* intermediate in the aqueous cleavage of the Si-O bond of Si(CH3)3-OSiH3 (a cluster model of a low-k organosilicate) by OH⁻ with N(CH3)4⁺, 3 further explicit waters, etchant at 1 mol/L, its parts already together, associative path; at this point: adduct: B3LYP-D4/C-PCM interatomic distance r(Si-O) for the bond to the departing group 1.934 Å
* reduced-density amorphous InGaZnO4 (ρ = 5.24 g cm⁻³), Ga atom (bonded to 4 O; to 5 O without the defect; 2.01 Å from the defect) at an O vacancy (charge +2; the missing O was bonded to 1 In, 2 Ga and 1 Zn; nearest metals Ga at 1.9 Å, Ga at 2.0 Å, Zn at 2.1 Å, In at 2.5 Å and Zn at 3.7 Å): HSE06 on r²SCAN geometries (remark: such values missed their lab check; a learned potential made the glass; includes a lasting rearrangement of the glass) nuclear quadrupole coupling constant C_Q of ⁷¹Ga 24.1 MHz
* Sc-doped layered hexagonal GaN (50% of cation sites, layers held flat), stress-free, one quasi-random Ga24Sc24N48 cell: DFT-r2SCAN a-axis length 3.526 Å, c 4.518 Å
* gas-phase dissociative electron attachment e⁻ + nacnac → CH3NCCHC(CH3)NCH3⁻ + CH3, parent molecule: the neutral radical of the N,N'-dimethyl-2,4-pentanediiminato ligand: r²SCAN-D4//ωB97X-D3(BJ) (remark: not checked against measurements) reaction threshold energy from thermochemistry at 0 K 1.36 eV
* amorphous indium gallium zinc oxide with an atomic ratio of In:Ga:Zn = 1:1:4, O atom (bonded to 1 In and 3 Zn; 2.67 Å from the defect) (the higher in coupling of 2 such) at an O vacancy holding one H (charge -1; as H on metal; the missing O was bonded to 4 Zn; nearest metals Zn at 1.5 Å, Zn at 1.7 Å, In at 2.1 Å, Zn at 2.7 Å and Zn at 3.3 Å): HSE06 on r²SCAN geometries (remark: such values missed their lab check; a learned potential made the glass; it may ionize in a larger cell; metals trap two of the electrons, and in HSE06 such forms are almost never as stable as charge +1) NQCC C_Q for ¹⁷O 2.73 MHz
* gas-phase dissociative electron attachment e⁻ + SnMe3(GeH3) → SnMe3 + GeH3⁻: ωB97M-V//ωB97X-D3(BJ) (remark: not checked against measurements) reaction threshold energy from thermochemistry at 0 K 1.13 eV
* a single Ir adatom at a close-packed step of fcc Co(100): transition-state theory on RPBE (remark: the same calculation in r2SCAN+rVV10 missed its lab check on barriers; the adatom is metastable, as it's lower once it enters or rearranges the surface) step-down hop rate per path at 25 °C 7.2e-13 s⁻¹, step-down hop rate per path at 100 °C 5.9e-08 s⁻¹, step-down hop rate per path at 250 °C 0.024 s⁻¹, step-down hop rate per path at 400 °C 31 s⁻¹
* H2_ads → 2 H_ads on Mo(110) ((CH3)3CN precoverage = 2.9 nm⁻²), 1.75 nm² cell: RPBE//rev-vdW-DF2 (remark: the clean surface's cell may differ in width) transition-state destabilization relative to the clean surface, both energies referenced to the gas (positive = less stable) 0.12 eV
* α-cristobalite SiO2(101) with 4.9 Si-H per nm², etch step (*O)3SiH + HF(g) + NH3(g) → (*O)3SiF + H2(g) + NH3(g) (HF replacing H, with NH3 as the proton's relay), 1.63 nm² cell: HSE06-D3(BJ)//r²SCAN+rVV10 with a CCSD(T) cluster correction (remark: not checked against measurements) total adsorption energy of the two co-adsorbed reactants (negative for exothermic adsorption) -0.79 eV, reaction energy ΔEr (free reactants → free products) -1.44 eV, relative energy of the adsorbed product state (separated reactants = 0) -1.70 eV, E(both gaseous products desorbed) − E(both adsorbed) 0.26 eV
* pristine (0001) facet of β-phase Si3N4, O atom (bonded to 2 Si of the surface) of reacted O3 (split into O (on Si) and O2 (on N and Si)), coverage 0.67 per nm²: r²SCAN ΔSCF on r²SCAN+rVV10 geometries (remark: its lab check passed, but had no case like this; the surface is metastable, as it has a lower form; other products may be lower) O 1s BE (vs. E_vac of the adsorbate-free surface, one-point calibration to experiment) 537.27 eV
* nitrogen dangling bond with two N–Si back bonds near the interface between SiO2 and Si3N4, 6.6 Å into the amorphous Si3N4 from interface 2: TASK (remark: one site in one model; shallow levels aren't counted) stable charge state at the VBM of amorphous Si3N4 1 e, defect charge state with the Fermi level at the conduction band edge of amorphous Si3N4 -1 e
* wurtzite Al0.75Sc0.25N:Si with 18.8% cation-site substitution and 6.25% of cation sites vacant for charge compensation, stress-free, one quasi-random Al24Sc12Si9N48 cell: DFT-HSE06 (remark: this method missed its lab check) theoretical energy gap (counting any defect levels) 3.9 eV
* SiO2/4H-SiC (polar faces, model 4), O atom (bonded to 1 H at 1.00 Å and 2 Si at 1.75 to 1.78 Å; bonded to the added H; 0.9 Å into the amorphous SiO2 from the interface at the Si face (0001) of 4H-SiC) at a regular C-C bond with added H (charge +1; 0.2 Å into the 4H-SiC from the interface at the Si face (0001) of 4H-SiC) in a stack: HSE06 ΔSCF (remark: atoms' shifts narrowly missed their lab check; one small model of the interface; the passivant doesn't stay bonded at the defect) O 1s binding energy shift relative to the average inside the defect-free amorphous SiO2 2.31 eV
* defect-free O site near the all-amorphous interface of Al2O3 on InGaZn4O7, 3.8 Å into the amorphous InGaZn4O7 from interface 2, total charge +1, reaction: among the atoms of O-H, a step that breaks Zn-O, Zn-O and O-H and forms Zn-O and O-H: HISS (remark: one path at one site in one model; not checked against measurements) reaction energy, ΔE 0.37 eV
* gas-phase reaction TiCp(OMe)3 + SiH4 → TiCpH(OMe)2 + SiH3(OMe): CCSD(T)//PBE0-D3(BJ) (remark: not checked against measurements) ΔH^‡ at 298 K for one step, referenced to isolated reactants 42.5 kJ/mol
* the reaction MoOCl4* + Si* → MoOCl3* + SiCl* on Si-terminated Mo5Si3(110): harmonic transition-state theory on r²SCAN+rVV10//rev-vdW-DF2 (remark: the same calculation in rev-vdW-DF2 missed its lab check on barriers) log10(kf/s⁻¹) at 200 °C, per site at unit coverages 1.9, log10(kf/s⁻¹) at 300 °C, per site at unit coverages 4.0, log10(kf/s⁻¹) at 400 °C, per site at unit coverages 5.4